Calculated properties

1. Cl-covered Si(001)-2×1 with rebonded SB steps, reaction GeH4(g) + Cl* → H* + GeH3Cl(g) (exchange with a surface group; the two bonds swap partners) at a surface Si atom that is rebonded to a step, 4.73 nm² cell: transition-state theory on RPBE//r²SCAN+rVV10 (remark: not checked against measurements) log10 of the rate in s⁻¹ per unoccupied site for gas-phase reactant at 1 Torr crossing the barrier at 400 °C -13.6, log10 of the rate in s⁻¹ per unoccupied site for gas-phase reactant at 1 Torr crossing the barrier at 600 °C -9.8, log10 of the rate in s⁻¹ per unoccupied site for gas-phase reactant at 1 Torr crossing the barrier at 800 °C -7.3, log10 of the rate in s⁻¹ per unoccupied site for gas-phase reactant at 1 Torr crossing the barrier at 1000 °C -5.6